First-principles data

[r²SCAN+rVV10] Lu2HgSiO6 [P-1]: energy above competing phases = 15 meV/atom, cohesive energy = 6.20 eV/atom